DFT results

When a H_i center in molybdenite (MoS2) (space group P6_3/mmc, #194) (2H polytype, at the measured lattice, charge -1, atom: Mo with 6 S at 2.36 to 2.74 Å, 4.2 Å from the defect) is calculated with r2SCAN ΔSCF (remark: such values missed their lab check, which had only other elements), the core-level Mo 3d binding-energy shift (relative to the perfect crystal) is -1.11 eV, the initial-state part of the Mo 3d shift (relative to the perfect crystal) is -0.96 eV and the final-state (screening) part of the Mo 3d shift (relative to the perfect crystal) is -0.15 eV.